Simulation summary

SrZrO₃(110) [Pm3̄m] on a CuInSe₂(101) [I4̄2d] substrate, coincidence cell 2 was studied in r2SCAN+rVV10 with HSE06 band edges, where its barrier height for holes going from SrZrO₃ to CuInSe₂ equals -2.97 eV and its barrier height for electrons going from CuInSe₂ to SrZrO₃ equals 1.14 eV. CaF₂(111) [Fm3̄m] on a GaN(0001)B [P6₃mc] substrate, coincidence cell 2 was studied in r2SCAN+rVV10 with HSE06 band edges, where its barrier height for holes going from CaF₂ to GaN equals -4.03 eV and its barrier height for electrons going from GaN to CaF₂ equals 2.26 eV. F-43m BeTe(100) on Ibam SiS2(010) was studied in r2SCAN+rVV10 with HSE06 band edges, where its barrier height for holes going from BeTe to SiS₂ equals 3.32 eV and its barrier height for electrons going from SiS₂ to BeTe equals 1.83 eV. I41/a CaZnF4(001) on Pnma CaTiO3(010) was studied in r2SCAN+rVV10 with HSE06 band edges, where its barrier height for holes going from CaZnF₄ to CaTiO₃ equals -2.83 eV and its barrier height for electrons going from CaTiO₃ to CaZnF₄ equals 1.07 eV. Fm-3m Rb2Te(111) on I-42d AgGaSe2(103) was studied in r2SCAN+rVV10 with HSE06 band edges, where its barrier height for holes going from Rb₂Te to AgGaSe₂ equals 0.723 eV and its barrier height for electrons going from AgGaSe₂ to Rb₂Te equals 1.85 eV. Within r2SCAN+rVV10 with HSE06 band edges, RuSi(110) [P2₁3] on a SnO₂(100) [P4₂/mnm] substrate is found to have a barrier height for holes going from RuSi to SnO₂ of 3.02 eV and a barrier height for electrons going from SnO₂ to RuSi of 0.864 eV. P42/mnm TiO2(110) on P63/mmc WSe2(0001) was studied in r2SCAN+rVV10 with HSE06 band edges, where its barrier height for holes going from TiO₂ to WSe₂ equals -2.55 eV and its barrier height for electrons going from WSe₂ to TiO₂ equals -0.595 eV. P-3m1 Pr2O2Se(0001) on P-3m1 Pr2O3(0001) was studied in r2SCAN+rVV10 with HSE06 band edges (remark: 4f levels left out), where its barrier height for holes going from Pr₂O₂Se to Pr₂O₃ equals 1.73 eV and its barrier height for electrons going from Pr₂O₃ to Pr₂O₂Se equals -0.467 eV. BeO(101̄0) [P6₃mc] on an InSe(0001) [P6₃/mmc] substrate was studied in r2SCAN+rVV10 with HSE06 band edges, where its barrier height for holes going from BeO to InSe equals -2.86 eV and its barrier height for electrons going from InSe to BeO equals 5.62 eV. Within r2SCAN+rVV10 with HSE06 band edges, ZnGeN₂(010) [Pna2₁] on a Si₃N₄(101̄0) [P31c] substrate is found to have a barrier height for holes going from ZnGeN₂ to Si₃N₄ of -0.358 eV and a barrier height for electrons going from Si₃N₄ to ZnGeN₂ of -3.24 eV. Ga₂AsP(100) [P4̄m2] [zincblende (110)] on an InN(112̄0) [P6₃mc] substrate was studied in r2SCAN+rVV10 with HSE06 band edges, where its barrier height for holes going from Ga₂AsP to InN equals 0.932 eV and its barrier height for electrons going from InN to Ga₂AsP equals 2.01 eV. Within r2SCAN+rVV10 with HSE06 band edges, P63mc ZnO(10-10) on I41/amd GdVO4(110) (remark: 4f levels left out) is found to have a barrier height for holes going from ZnO to GdVO₄ of 0.852 eV and a barrier height for electrons going from GdVO₄ to ZnO of -1.09 eV. Within r2SCAN+rVV10 with HSE06 band edges, SrO(100) [Fm3̄m] on a ScAlN₂(010) [Pmc2₁] [wurtzite (10-10)] substrate is found to have a barrier height for holes going from SrO to ScAlN₂ of -2.09 eV and a barrier height for electrons going from ScAlN₂ to SrO of -1.52 eV. Fdd2 Ag2O3(010) on P2/c GdTaO4(001) was studied in r2SCAN+rVV10 with HSE06 band edges (remark: 4f levels left out), where its barrier height for holes going from Ag₂O₃ to GdTaO₄ equals 0.419 eV and its barrier height for electrons going from GdTaO₄ to Ag₂O₃ equals -3.48 eV. Within r2SCAN+rVV10 with HSE06 band edges, NaCl(100) [Fm3̄m] on a PdSe₂(001) [Pbca] substrate is found to have a barrier height for holes going from NaCl to PdSe₂ of -2.58 eV. Within r2SCAN+rVV10 with HSE06 band edges, CaO(100) [Fm3̄m] on a ZrO₂(111̄) [P2₁/c] substrate is found to have a barrier height for holes going from CaO to ZrO₂ of 1.18 eV and a barrier height for electrons going from ZrO₂ to CaO of 1.29 eV. Within r2SCAN+rVV10 with HSE06 band edges, CaSnO₃(010) [Pnma] on a Co₃O₄(100) [Fd3̄m] substrate is found to have a barrier height for holes going from CaSnO₃ to Co₃O₄ of -1.21 eV and a barrier height for electrons going from Co₃O₄ to CaSnO₃ of -0.204 eV. Within r2SCAN+rVV10 with HSE06 band edges, SnO(001) [P4/nmm] on a KPrO₂(101̄4) [R3̄m] substrate (remark: 4f levels left out) is found to have a barrier height for holes going from SnO to KPrO₂ of 0.781 eV and a barrier height for electrons going from KPrO₂ to SnO of -4.00 eV. Within r2SCAN+rVV10 with HSE06 band edges, SrF₂(111) [Fm3̄m] on a Zn₃P₂(101) [P4₂/nmc] substrate, coincidence cell 2 is found to have a barrier height for holes going from SrF₂ to Zn₃P₂ of -5.97 eV and a barrier height for electrons going from Zn₃P₂ to SrF₂ of 1.93 eV. Within r2SCAN+rVV10 with HSE06 band edges, ZrO₂(001) [P4₂/nmc] on a CaWO₄(001) [I4₁/a] substrate is found to have a barrier height for holes going from ZrO₂ to CaWO₄ of 0.0161 eV and a barrier height for electrons going from CaWO₄ to ZrO₂ of 0.127 eV. Pca21 HfO2(100) on P2/c ScTaO4(010) was studied in r2SCAN+rVV10 with HSE06 band edges, where its barrier height for holes going from HfO₂ to ScTaO₄ equals 0.134 eV and its barrier height for electrons going from ScTaO₄ to HfO₂ equals 0.382 eV. Within r2SCAN+rVV10 with HSE06 band edges, BaO(100) [Fm3̄m] on a LiF(100) [Fm3̄m] substrate is found to have a barrier height for holes going from BaO to LiF of 4.08 eV and a barrier height for electrons going from LiF to BaO of -4.54 eV. NaF(100) [Fm3̄m] on an Ag₂SiO₃(001) [P2₁2₁2₁] substrate was studied in r2SCAN+rVV10 with HSE06 band edges, where its barrier height for holes going from NaF to Ag₂SiO₃ equals -3.14 eV and its barrier height for electrons going from Ag₂SiO₃ to NaF equals 3.68 eV. ZnTe(110) [F4̄3m] on an AuBr(001) [P4₂/ncm] substrate was studied in r2SCAN+rVV10 with HSE06 band edges, where its barrier height for holes going from ZnTe to AuBr equals 0.580 eV and its barrier height for electrons going from AuBr to ZnTe equals 0.111 eV. YF₃(010) [Pnma] on a HfO₂(100) [P4₂/nmc] substrate was studied in r2SCAN+rVV10 with HSE06 band edges, where its barrier height for holes going from YF₃ to HfO₂ equals -2.45 eV and its barrier height for electrons going from HfO₂ to YF₃ equals 1.56 eV. Within r2SCAN+rVV10 with HSE06 band edges, BaF₂(110) [Fm3̄m] on an AuBr(001) [P4₂/ncm] substrate is found to have a barrier height for holes going from BaF₂ to AuBr of -2.73 eV and a barrier height for electrons going from AuBr to BaF₂ of 3.60 eV. KMgF₃(110) [Pm3̄m] on a SiGe(110) [F4̄3m] substrate, coincidence cell 2 was studied in r2SCAN+rVV10 with HSE06 band edges, where its barrier height for holes going from KMgF₃ to SiGe equals -7.11 eV and its barrier height for electrons going from SiGe to KMgF₃ equals 1.68 eV. NaCl(100) [Fm3̄m] on a BiCuS₂(001) [Pnma] substrate was studied in r2SCAN+rVV10 with HSE06 band edges, where its barrier height for holes going from NaCl to BiCuS₂ equals -1.61 eV and its barrier height for electrons going from BiCuS₂ to NaCl equals 3.87 eV. B₆As(0001) [R3̄m] on a SiC(111)B [F4̄3m] substrate, coincidence cell 2 was studied in r2SCAN+rVV10 with HSE06 band edges, where its barrier height for holes going from B₆As to SiC equals 0.194 eV and its barrier height for electrons going from SiC to B₆As equals 1.36 eV. Within r2SCAN+rVV10 with HSE06 band edges, CaZrO₃(010) [Pnma] on a KNbO₃(100) [Amm2] substrate, coincidence cell 3 is found to have a barrier height for holes going from CaZrO₃ to KNbO₃ of 0.334 eV and a barrier height for electrons going from KNbO₃ to CaZrO₃ of 2.68 eV. CaF₂(110) [Fm3̄m] on a GdGaO₃(100) [Pnma] substrate, coincidence cell 2 was studied in r2SCAN+rVV10 with HSE06 band edges (remark: 4f levels left out), where its barrier height for holes going from CaF₂ to GdGaO₃ equals -1.63 eV and its barrier height for electrons going from GdGaO₃ to CaF₂ equals 2.04 eV. MgI₂(0001) [P3̄m1] on a RbNdS₂(0001) [R3̄m] substrate was studied in r2SCAN+rVV10 with HSE06 band edges (remark: 4f levels left out), where its barrier height for holes going from MgI₂ to RbNdS₂ equals -3.74 eV and its barrier height for electrons going from RbNdS₂ to MgI₂ equals -2.68 eV.